Simulation summary

At the SevenNet-l3i5 (machine-learned potential) level, In4CuCo2Ti4 in P2/m shows a compression modulus of 91 GPa.